Calculated properties

PBEsol run on α-Si3N4 in P31c, Ga substituting for Si (site 1 of 2), 1 in 12 finished: substitution energy = 3.9 eV
PET-MAD-S 1.6+D3(BJ) (machine-learned potential) run on trigonal GaAlAsSb in No. 156, Ge at the Sb position, (0001) biaxial strain ε∥ = -2% (ordered-cell indexing), 1 of 9 sublattice sites finished: substitution energy = 0.4 eV
PW91 run on Mg2GaAl3O8 in C2/m, Zn substituting for Mg, 1 in 4 (remark: doubtful: it includes the strain energy of another functional's geometry) finished: substitution energy = 2.9 eV
PBE run on trigonal Sc₂AlN₃ in No. 164, Cd at the Al position, 1 out of 4 (remark: doubtful: it includes the strain energy of another functional's geometry) finished: substitution energy = 5.1 eV
PBEsol run on GaSb-I, Ge at the Sb position, 1 out of 16 (remark: doubtful) finished: substitution energy = 0.4 eV
PET-OMAD-S (machine-learned potential) run on SnSi5C6 in P3m1, Al substituting for Sn, 1 in 4 finished: substitution energy = -2.0 eV
MACE-MPA-0 (machine-learned potential) run on cubic Ga₄P₃N in No. 215, Si at the N position, 1 out of 4 finished: substitution energy = 0.1 eV
PBEsol run on MgCu2-type ZrV₂, Nb at the Zr position, 1 out of 8 finished: substitution energy = -0.2 eV
SevenNet-l3i5 (machine-learned potential) run on A15 Nb₃Ga, Si at the Ga position, 1 out of 8 finished: substitution energy = -0.8 eV
PW91 run on Ge3Si2 in Cm, Sb substituting for Ge (site 6 of 6), 1 in 18 (remark: doubtful: it includes the strain energy of another functional's geometry) finished: substitution energy = 1.0 eV
PBE run on GeSSe, I at the Se position in a sheet, 1 out of 12 (remark: doubtful) finished: substitution energy = -0.6 eV
PBEsol run on monoclinic Ge₁₁Si₃ in No. 8, Al at the Si position (site 2 of 3), 1 out of 9 (remark: doubtful: it includes the strain energy of another functional's geometry) finished: substitution energy = 0.2 eV
PBEsol run on rhombohedral AgTaO₃ in No. 167, Mo at the Ta position, 1 out of 8 finished: substitution energy = 3.7 eV
SevenNet-0+D3(BJ) (machine-learned potential) run on zincblende GaN, C at the N position, 1 out of 16 finished: substitution energy = 3.0 eV
PET-MAD-S 1.6 (machine-learned potential) run on rhombohedral Ta₃CN₂ in No. 155, Bi at the Ta position, 1 out of 12 finished: substitution energy = 6.5 eV
PBE run on ZrNCl, Se substituting for Cl in a sheet, 1 in 8 (remark: doubtful: it includes the strain energy of another functional's geometry) finished: substitution energy = 2.8 eV